Computed values

Task: estimate the G0W0@ωB97X-D3(BJ)//ωB97X-D3(BJ) result for gaseous Mo(CO)4(N2) (name: tetracarbonyl(dinitrogen)molybdenum) (remark: not checked against measurements).
Answer: E$_B$ of occupied level 13 (numbered from the HOMO, degenerate levels grouped) 20.1 eV, E$_B$ of occupied level 14 (numbered from the HOMO, degenerate levels grouped) 33.9 eV, E$_B$ of occupied level 15 (numbered from the HOMO, degenerate levels grouped) 34.7 eV and E$_B$ of occupied level 16 (numbered from the HOMO, degenerate levels grouped) 35.2 eV

Task: estimate the G0W0@ωB97X-D3(BJ)//ωB97X-D3(BJ) result for gaseous ZrCl4(PMe3) (name: tetrachloro(trimethylphosphine)zirconium) (remark: not checked against measurements).
Answer: E$_B$ of occupied level 13 (numbered from the HOMO, degenerate levels grouped) 16.1 eV, E$_B$ of occupied level 14 (numbered from the HOMO, degenerate levels grouped) 18.6 eV, E$_B$ of occupied level 15 (numbered from the HOMO, degenerate levels grouped) 23.3 eV, E$_B$ of occupied level 16 (numbered from the HOMO, degenerate levels grouped) 24.0 eV, E$_B$ of occupied level 17 (numbered from the HOMO, degenerate levels grouped) 24.6 eV and E$_B$ of occupied level 18 (numbered from the HOMO, degenerate levels grouped) 24.9 eV

Task: estimate the G0W0@ωB97X-D3(BJ)//ωB97X-D3(BJ) result for gaseous GeHMeCl (name: chlorohydrido(methyl)germanium) (remark: not checked against measurements).
Answer: E$_B$ of occupied level 13 (numbered from the HOMO, degenerate levels grouped) 24.8 eV

Task: estimate the G0W0@ωB97X-D3(BJ)//ωB97X-D3(BJ) result for gaseous V(OiPr)2 (name: diisopropoxovanadium) (remark: not checked against measurements).
Answer: E$_B$ of occupied level 13 (numbered from the HOMO, degenerate levels grouped) 16.3 eV, E$_B$ of occupied level 14 (numbered from the HOMO, degenerate levels grouped) 19.0 eV, E$_B$ of occupied level 15 (numbered from the HOMO, degenerate levels grouped) 19.3 eV, E$_B$ of occupied level 16 (numbered from the HOMO, degenerate levels grouped) 22.4 eV, E$_B$ of occupied level 17 (numbered from the HOMO, degenerate levels grouped) 24.2 eV and E$_B$ of occupied level 18 (numbered from the HOMO, degenerate levels grouped) 29.8 eV